formula & case & functional & remark & energy above the bulk P42/mnm rutile phase [meV per cation] & ΔE_bulk of the parent crystal vs. rutile (P42/mnm) [meV per cation] \\
\hline
a free-standing (100) film of 9 cation layers cut from anatase (I41/amd) TiO2 & bare & LDA on r²SCAN+rVV10 geometries & not checked against measurements; these methods wrongly put other TiO2 phases below rutile & 196.3 & -35.8 \\